compound  case  method  remark  result
α-cristobalite SiO2(101) slab with 4.9 single Si–OH groups per square nanometer of surface  reaction O-H* + W(NtBu)2(NMe2)2 → O-W(NtBu)(NHtBu)(NMe2)2* (addition across a double bond), 1.63 nm² cell  HSE06-D3(BJ)//r2SCAN+rVV10 with a ωB97M-V cluster correction  not checked against measurements  adsorption energy E_ads of the reactant (negative = exothermic) -1.20 eV; reaction energy relative to the separated reactants -1.61 eV
β-Si3N4(0001) (NH2: 6.0/nm², NH: 6.0/nm²)  reaction N-SiH2(SiH3)* + NH3 → N-SiH2(NH2)* + SiH4 (co-reactant's ligand exchange; following N-H* + Si3H8 → N-SiH2(SiH3)* + SiH4; the grafted Si is bonded to one NH of the surface), 1.50 nm² cell  rev-vdW-DF2//r2SCAN+rVV10  not checked against measurements  adsorption energy E_ads of the reactant (negative = exothermic) -0.30 eV; net energy change from isolated reactants to isolated products -0.48 eV; reaction energy ΔE from non-interacting reactants to adsorbed products, desorption not included -0.66 eV; desorption energy of the gas-phase product 0.18 eV
Si(100)-(2×1) with one Si–NH2 and one Si–H on every dimer (same-side NH2 ordering along the row)  reaction N-H* + AlCl3 → N-AlCl2* + HCl (first ligand exchange), 1.18 nm² cell  r2SCAN+rVV10  not checked against measurements  adsorption energy E_ads of the reactant (negative = exothermic) -2.12 eV; net energy change from isolated reactants to isolated products -0.79 eV; energy of the separated products relative to the separated reactants for the best site identified -0.84 eV; reaction energy ΔE from non-interacting reactants to adsorbed products, desorption not included -1.17 eV; desorption energy of the gas-phase product 0.38 eV
hydroxylated β-Ga2O3(010) with 5.8 terminal and 5.8 bridging OH/nm²  reaction O-SnI3* + H2O → O-SnI2(OH)* + HI (co-reactant's ligand exchange; following O-H* + SnI4 → O-SnI3* + HI; the grafted Sn is bonded to one O and two OH of the surface), 1.37 nm² cell  ωB97M-V//r2SCAN+rVV10  not checked against measurements  E_ads before reaction (negative = bound) -0.88 eV; E(separated products) − E(separated reactants) 0.68 eV; ΔE_rxn from the separated reactants to the separated products, at the most favourable site found 0.43 eV